transition-state theory on PBEsol with r²SCAN+rVV10's prefactor gives a single Nb adatom on Cu(110) (remark: the same calculation in r2SCAN+rVV10 missed its lab check on barriers; the adatom is metastable, as it's lower once it enters or rearranges the surface; functionals disagree on its spin) a single-path hopping rate in the most favourable direction at 25 °C of 1.3e+10 s⁻¹ and a single-path hopping rate in the most favourable direction at 100 °C of 3.6e+10 s⁻¹.
transition-state theory on PBEsol predicts that a single Ti adatom on Rh(110) (remark: the same calculation in r2SCAN+rVV10 missed its lab check on barriers; the adatom is metastable, as it's lower once it enters or rearranges the surface) has a single-path hopping rate in the most favourable direction at 25 °C of 5.6e+10 s⁻¹.